DFT results

crystal & symmetry & system & method & remark & result \\
\hline
trigonal ScSiTe$_{3}$ & P$\bar{3}$1m & - & rVV10 & - & mean atomic volume 31.1 A^3/atom \\
tetragonal Y$_{2}$SiMoO$_{8}$ & I$\bar{4}$ & in the unit cell of Y$_{2}$GeMoO$_{8}$ & HSE & - & lowest optical phonon frequency at Γ (imaginary shown as negative) 92.18 1/cm \\
tetragonal InAlPSb & P$\bar{4}$m2 & - & PET-OMAD-S (machine-learned potential) & without LO-TO splitting & highest Γ-point phonon frequency 371 1/cm \\
orthorhombic InAlPBi & P222$_{1}$ & - & PET-OMAD-S (machine-learned potential) & - & mean atomic volume 28.1 A^3/atom \\
rhombohedral zinc fluorozirconate & R$\bar{3}$ & under uniaxial strain of +1.6% in the [0001] direction & HSE & - & calculated energy gap 8.78 eV \\
orthorhombic CsMgAuTe$_{2}$ & Cmme & - & r²SCAN & without LO-TO splitting & highest Γ-point phonon frequency 285 1/cm \\
GaAlB2N4 & Cm & -2.4% biaxial strain in the (100) plane & r²SCAN & - & length of lattice vector a 10.51 angstrom; length of lattice vector b 2.774 angstrom; cell length c 4.887 angstrom; ρ 4.521 g/cm³; mean nearest-neighbour distance 1.646 angstrom; smallest first-neighbour distance of nitrogen 1.516 angstrom \\
rhombohedral Cd$_{2}$Zn$_{3}$S$_{2}$Te$_{3}$ & R3m & 1.5 GPa & DD-r2SCANH & - & calculated energy gap 1.24 eV \\
Mo2AuC & R3m & - & HSE12s & - & mean atomic volume 13.6 A^3/atom \\
orthorhombic MoPt$_{2}$ & Immm & under uniaxial strain of -1.5% in the [100] direction & BEEF-vdW & - & near-Fermi-level density of states (DOS, window half-width ≈ 0.2 eV) 0.667 states/eV per atom; average electron speed at the Fermi level 4.918 10⁵ m/s; E$_{strain}$ 3.640 meV atom⁻¹; σ$_{uniaxial}$ (tensile > 0) -5.211 GPa \\
InAl7N5AsP2 & Pm & +2% uniaxial strain along [010], other dimensions held & GW (G0W0 from HSE06) & - & calculated energy gap 1.12 eV \\
rhombohedral MgHg$_{2}$Zn$_{2}$Te$_{5}$ & R3m & - & PET-OMat-S (machine-learned potential) & - & Hill-averaged shear modulus G$_{H}$ 15.09 GPa; polycrystalline Young's modulus (Hill) 39.76 GPa; C$_{11}$ 59.44 GPa; C$_{12}$ 25.60 GPa; C$_{13}$ 22.35 GPa; C$_{33}$ 67.46 GPa \\